First-principles data

At the DFT-LDA level, Ca substituting for Sr in BaSr2Pd (space group Cmcm) (1 in 12) shows a density of states within about 0.4 eV of the Fermi level of 0.679 states/eV per atom.

According to PET-OMat-S (machine-learned potential), Ni5CuPt4Ir4 (space group P-1, triclinic) has a formation energy of 0.00 eV/atom.

At the HSE06 hybrid DFT level, the (110) face of Zn4AuPd3 (space group P4/mmm, tetragonal) (thickness t = 8.2 Å) (remark: doubtful) shows a density of states within about 0.2 eV of the Fermi level of 0.360 states/eV per atom.

According to r2SCAN+rVV10, a neutral Va_B center in NiIr2ScB (space group P4/mmm, tetragonal) (30-atom simulation cell) has a density of states within about 0.4 eV of the Fermi level of 0.515 states/eV per atom.